Calculated properties

## AgC2Rb [No. 123], (110) facet, 18.9 Å slab
hybrid DFT (HSE06) results
mean nearest-neighbour (NN) spacing: 1.940 Å
film thickness (nucleus to nucleus): 16.10 Å
separation of the closest pair of atoms: 1.237 Å

## AgAu8Pd2 [No. 12], (001) facet, 12.3 Å slab
SG4 results
work function φ: 4.83 eV

## zircon O4ScV, phosphorus-on-vanadium substitution, sublattice concentration 1/6
PET-OMAD-S (machine-learned potential) results
energy of substitution: -0.03 eV

## Ni2Se4Zn [No. 141]
PBEsol+DMFT results
largest long-lived d-shell local moment in the paramagnetic state: 0.258 μ_B
largest instantaneous d-shell moment m_inst: 1.122 μ_B

## SbSrY [No. 139], (001) facet, 8.6 Å slab
DFT (r2SCAN) results
density of states within about 0.2 eV of the Fermi energy: 1.097 states/eV per atom

## BaHBr2 [Pm]
DFT (r2SCAN) results
bulk modulus K: 19 GPa

## TaRu3Si2 [P4/mmm], (101) surface, 11.1 Å film
DFT (r2SCAN) results
mean nearest-neighbour (NN) spacing: 2.462 Å
film thickness (nucleus to nucleus): 9.872 Å
separation of the closest pair of atoms: 2.401 Å

## PtPdAgGa [P4mm]
DFT (PBEsol) results
bulk modulus K: 174 GPa

## In4Zr3 [No. 127]
DFT (PBEsol) results
density of states within about 0.4 eV of the Fermi energy: 0.711 states/eV per atom

## Hg2Zn3S4Se [Cm], (010) surface, 3.9 Å film
hybrid DFT (HSE06) results
calculated E_gap: 2.92 eV

## Ni2PdSn [No. 123], indium-on-tin substitution, 25% In substitution
rVV10 results
density of states within about 0.4 eV of the Fermi energy: 0.930 states/eV per atom

## BaCu2GaSe4 [I-42m]
WC results
density of states within about 0.4 eV of the Fermi energy: 0.407 states/eV per atom

## Br2Zn [No. 137], copper-on-zinc substitution, sublattice concentration 1/8
rVV10 results
net spin magnetic moment per cell: 1 μ_B
largest single-site spin moment (m_max): 0.398 μ_B

## GeNiSiTi [No. 31], (100) facet, 3.8 Å slab
MS1 results
remark: doubtful: it includes the strain energy of another functional's geometry
surface energy σ: 1.37 J m-2

## BaLaO [P4/nmm]
DFT (PBEsol) results
unit-cell edge length a: 4.189 Å
lattice parameter c: 12.51 Å

## Cs4ZnAs2 [R-3m], (11-20) surface, 12.3 Å film
optB88-vdW results
remark: doubtful: it includes the strain energy of another functional's geometry
surface energy σ: 0.34 J m-2